DFT results

compound, space group, system, functional, remark, result
LiAuSb (lithium gold antimonide), F-43m, -1.5% uniaxial strain parallel to [110], DFT (LDA), -, electronic DOS g(EF) 0.397 states/eV per atom; mean Fermi velocity ⟨vF⟩ 8.409 10⁵ m/s; strain-induced change in total energy 0.234 meV atom⁻¹; tension-positive uniaxial stress -0.173 GPa
Pt3S4Se2, P-3m1, "biaxial ε∥ = -1.5%, (0001) plane", HSEsol, -, calculated bandgap energy 0.58 eV
ordered W0.5Mo0.5O3, P4/mmm, under 3 GPa pressure, PET-OMat-S (machine-learned potential), without LO-TO splitting, maximum zone-center phonon frequency (no LO-TO splitting) 965 cm^-1
C15 CaAl2, Fd-3m, -, DFT (LDA), -, Hill-averaged Poisson ratio 0.192; isotropic aggregate VP 6.842 km s⁻¹; transverse sound velocity vt of the polycrystalline aggregate 4.224 km s⁻¹; Debye temperature derived from elastic moduli 510.2 K